Calculated properties

compound; system; theory; remark; result
ferroelectric orthorhombic HfO2; nearest-neighbor La_Hf–Mg_Hf pair, charge 0, spin 1/2, about C1 symmetry, nucleus: Hf with 7 O at 2.03 to 2.26 Å, 2.11 Å from the atom with the most spin; HSE06 hybrid DFT; "the electron may be partly the host's own; the isotropic part lacks core polarization"; "A_iso(¹⁷⁷Hf) -20.6 MHz; ¹⁷⁷Hf dipolar HFC A_dip (A∥ = A_iso + 2A_dip) -0.76 MHz"
gaseous SePhCl; name: chloro(phenyl)selenium; ωB97M-V//ωB97X-D3(BJ); not checked against measurements; "vertical IE 8.65 eV; adiabatic ionisation energy 8.18 eV; vertical electron affinity 0.46 eV; EA (adiabatic) 1.70 eV"